Simulation summary

PBEsol+DMFT run on Co3 Mo2 Ni1 [P-6m2] finished: largest long-lived d-shell local moment in the paramagnetic state = 0.520 Bohr magnetons, maximum instantaneous local moment of a d shell = 1.758 Bohr magnetons, ratio of the quasiparticle effective mass to the band mass = 1.834
PBEsol+DMFT run on Ca2CuAuO4 [P4/mmm] finished: largest long-lived d-shell local moment in the paramagnetic state = 0.064 Bohr magnetons, maximum instantaneous local moment of a d shell = 0.828 Bohr magnetons, ratio of the quasiparticle effective mass to the band mass = 1.089
PBEsol+DMFT run on Ti3Ir [Fm-3m] finished: largest long-lived d-shell local moment in the paramagnetic state = 0.672 Bohr magnetons, maximum instantaneous local moment of a d shell = 1.780 Bohr magnetons, ratio of the quasiparticle effective mass to the band mass = 1.411
PBEsol+DMFT run on Mo1 Pt1 Rh1 W1 [Pmmm] finished: largest long-lived d-shell local moment in the paramagnetic state = 0.176 Bohr magnetons, maximum instantaneous local moment of a d shell = 1.751 Bohr magnetons, ratio of the quasiparticle effective mass to the band mass = 1.101
PBEsol+DMFT run on WRh2Al [I4/mmm] finished: largest long-lived d-shell local moment in the paramagnetic state = 0.061 Bohr magnetons, maximum instantaneous local moment of a d shell = 1.224 Bohr magnetons, ratio of the quasiparticle effective mass to the band mass = 1.050
PBEsol+DMFT run on Co1 Fe2 Ni1 [F222] finished: largest long-lived d-shell local moment in the paramagnetic state = 1.720 Bohr magnetons, maximum instantaneous local moment of a d shell = 2.341 Bohr magnetons, ratio of the quasiparticle effective mass to the band mass = 3.209
PBEsol+DMFT run on Ni1 O3 Pr1 [R-3c] finished: largest long-lived d-shell local moment in the paramagnetic state = 0.590 Bohr magnetons, maximum instantaneous local moment of a d shell = 1.360 Bohr magnetons, ratio of the quasiparticle effective mass to the band mass = 2.647
PBEsol+DMFT run on Ni2CuAl3 [Cmmm] finished: largest long-lived d-shell local moment in the paramagnetic state = 0.023 Bohr magnetons, maximum instantaneous local moment of a d shell = 0.922 Bohr magnetons, ratio of the quasiparticle effective mass to the band mass = 1.101
PBEsol+DMFT run on LaRhNiP2 [I-4m2] finished: largest long-lived d-shell local moment in the paramagnetic state = 0.113 Bohr magnetons, maximum instantaneous local moment of a d shell = 1.167 Bohr magnetons, ratio of the quasiparticle effective mass to the band mass = 1.201
PBEsol+DMFT run on Ge4 Pd1 Pt3 Ti4 [P-43m] finished: largest long-lived d-shell local moment in the paramagnetic state = 0.055 Bohr magnetons, maximum instantaneous local moment of a d shell = 1.581 Bohr magnetons
PBEsol+DMFT run on L12 TiNi3 [Pm-3m] finished: largest long-lived d-shell local moment in the paramagnetic state = 0.109 Bohr magnetons, maximum instantaneous local moment of a d shell = 1.612 Bohr magnetons, ratio of the quasiparticle effective mass to the band mass = 1.192
PBEsol+DMFT run on Pd2Si3 [P63/mmc], +2.4% uniaxial strain along [0001] finished: largest long-lived d-shell local moment in the paramagnetic state = 0.000 Bohr magnetons, maximum instantaneous local moment of a d shell = 0.782 Bohr magnetons, ratio of the quasiparticle effective mass to the band mass = 1.009